Computed values

Compound, Case, Functional, WBI(Cd–O_carboxyl), Minimum Cd–water Wiberg bond order, Cd–H₂O Wiberg bond order (highest value)
Cd(C2HO4)(H2O)5⁺ (aq), "octahedral, singlet, ligand bound by 1 carboxyl O, protonated at carboxyl O; ligand, in any protonation state: oxalate", ωB97M-V/SMD//B3LYP-D4 with no outer waters, 0.12, 0.10, 0.12